DFT results

AlAu7Gd2P3 (space group No. 119) / PBE+U / maximum local spin moment: 6.920 μB
CeGa3O4 (space group No. 38), under an applied pressure of 15 GPa / HSE / maximum local spin moment: 0.885 μB